1. Ca$_2$ScO$_3$, (001) slab, ~10 Å thick ({110} of the parent cubic lattice): r2SCAN density of states N(E) averaged over approximately E$_F$ ± 0.2 eV 0.274 states/eV per atom
2. AgZn4 (space group Immm), (001) surface, 13.6 Å film: r2SCAN density of states N(E) averaged over approximately E$_F$ ± 0.2 eV 0.286 states/eV per atom
3. HfTi3Cu2 (space group P4mm), (110) surface, 8.4 Å film: HSE06 density of states N(E) averaged over approximately E$_F$ ± 0.2 eV 0.837 states/eV per atom
4. MgPtIn, (100) slab, thickness ~14 Å, Sn replacing the outermost In atoms: HSE06 density of states N(E) averaged over approximately E$_F$ ± 0.2 eV 0.334 states/eV per atom
5. Sc$_3$Ta$_2$NbC$_6$(010) surface (space group C2/m, no. 12), 14.3 Å slab: HSEsol+SOC density of states N(E) averaged over approximately E$_F$ ± 0.2 eV 0.169 states/eV per atom
6. BaCaZn$_2$Ge$_2$ (space group P-3m1, no. 164): r2SCAN density of states N(E) averaged over approximately E$_F$ ± 0.2 eV 0.145 states/eV per atom
7. BaPdGeSi2 (space group I4mm), (100) surface, 8.8 Å film: optPBE-vdW (remark: doubtful) density of states N(E) averaged over approximately E$_F$ ± 0.2 eV 0.393 states/eV per atom
8. PuRu (space group Pm-3m, no. 221): PBEsol (remark: doubtful) density of states N(E) averaged over approximately E$_F$ ± 0.2 eV 2.491 states/eV per atom, avg. Fermi velocity v$_F$ 1.900 10⁵ m/s, spin polarization P close to the Fermi level 78.89 %, maximum spin magnetic moment on a single atom 4.467 Bohr magnetons
9. Co2AgSn4 (space group R-3m): LDA density of states N(E) averaged over approximately E$_F$ ± 0.2 eV 0.550 states/eV per atom
10. VNi$_3$(100) surface (space group Pmmn, no. 59), 6.1 Å slab: r2SCAN+rVV10 density of states N(E) averaged over approximately E$_F$ ± 0.2 eV 0.614 states/eV per atom
11. Ba$_3$Au(110) surface (space group Cmcm, no. 63), 4.2 Å slab: HSE06 (remark: doubtful) density of states N(E) averaged over approximately E$_F$ ± 0.2 eV 1.143 states/eV per atom
12. LaNiAs$_2$(100) surface (space group P4/nmm, no. 129), 9.9 Å slab: mBEEF density of states N(E) averaged over approximately E$_F$ ± 0.2 eV 0.728 states/eV per atom
13. TaWCN(11-20) surface (space group P-6m2, no. 187), 5.8 Å slab: HISS density of states N(E) averaged over approximately E$_F$ ± 0.2 eV 0.328 states/eV per atom
14. LaScNi$_2$Si$_2$, (11-20) slab, ~8 Å thick, indexed on the ordered crystal's axes, outermost La replaced by Ce: PBEsol (remark: doubtful) density of states N(E) averaged over approximately E$_F$ ± 0.2 eV 1.218 states/eV per atom, maximum spin magnetic moment on a single atom 0.659 Bohr magnetons
15. Au$_4$AgSn, (010) slab, ~13 Å thick, indexed on the ordered crystal's axes: PBEsol (remark: doubtful) density of states N(E) averaged over approximately E$_F$ ± 0.2 eV 0.246 states/eV per atom
16. Mn3Ni (space group I4/mmm), (100) surface, 8.7 Å film: r2SCAN (remark: doubtful) density of states N(E) averaged over approximately E$_F$ ± 0.2 eV 1.014 states/eV per atom, spin polarization P close to the Fermi level -25.41 %, maximum spin magnetic moment on a single atom 3.682 Bohr magnetons
17. Ti$_3$Au$_5$(110) surface (space group P4/mmm, no. 123), 4.8 Å slab: PBEsol+SOC density of states N(E) averaged over approximately E$_F$ ± 0.2 eV 1.035 states/eV per atom, maximum spin magnetic moment on a single atom 0.796 Bohr magnetons, largest orbital moment magnitude on any atom 0.026 Bohr magnetons
18. Zr$_4$NbZn$_5$(110) surface (space group P4/mmm, no. 123), 9.5 Å slab: HSEsol density of states N(E) averaged over approximately E$_F$ ± 0.2 eV 0.575 states/eV per atom
19. Hf$_4$TaN$_4$(001) surface (space group I4/m, no. 87), 9.1 Å slab: r2SCAN+SOC density of states N(E) averaged over approximately E$_F$ ± 0.2 eV 0.285 states/eV per atom
20. TaTi$_4$C$_5$(001) surface (space group I4/m, no. 87), 8.7 Å slab: HSE06 density of states N(E) averaged over approximately E$_F$ ± 0.2 eV 0.132 states/eV per atom
21. L12 MnPt$_3$(311) surface, 4.7 Å slab: LDA density of states N(E) averaged over approximately E$_F$ ± 0.2 eV 1.178 states/eV per atom, spin polarization P close to the Fermi level 26.93 %, maximum spin magnetic moment on a single atom 3.824 Bohr magnetons
22. Pt3AgGa2 (space group P4/mmm), (110) surface, 4.0 Å film: TASK density of states N(E) averaged over approximately E$_F$ ± 0.2 eV 0.266 states/eV per atom
23. RhCu$_4$Al$_5$(110) surface (space group P4/m, no. 83), 4.6 Å slab: PBEsol density of states N(E) averaged over approximately E$_F$ ± 0.2 eV 0.468 states/eV per atom
24. PdAuAg$_4$ (space group C2/m, no. 12): v2-sregTM density of states N(E) averaged over approximately E$_F$ ± 0.2 eV 0.269 states/eV per atom